DFT results

Calculations on the band of the Si-H stretch of SiH bonded to three Si (one mode per cell) at the reacting site after the step Si-H* + HfCp(NMe2)3 → Si-Hf(C5H5)(NMe2)2* + HNMe2 on Si(100)-(2×1), with one H on each dimer atom (1.2 nm² cell) with r²SCAN+rVV10 (remark: not checked against measurements; this method's intensities are noisy on Si and Ge, and weak ones by twofold or more; the product may have lower forms) yield an out-of-plane IR intensity per cell of 15 km/mol.